Calculated properties

Formula & Case & Functional & Nearest-neighbour Fe–F distance, charge state -1 [Å] & off-centre displacement of the Fe atom at charge -1 [Å] \\
\hline
sellaite (MgF$_{2}$) & Fe$_{\mathrm{Mg}}$ & r2SCAN & 2.11 & 0.00 \\